Computed values

hexagonal TiGaB in P-6m2, No. 187 by HSE06 → volume per atom 12.1 A^3/atom
Y4Au3Cd in P4/mmm by PET-MAD-S 1.6 (machine-learned potential) → c44 29.64 GPa, ν_VRH 0.336, polycrystalline P-wave velocity 3.538 km s⁻¹, transverse sound velocity v_t of the polycrystalline aggregate 1.760 km s⁻¹, θ_D from elastic constants 204.2 K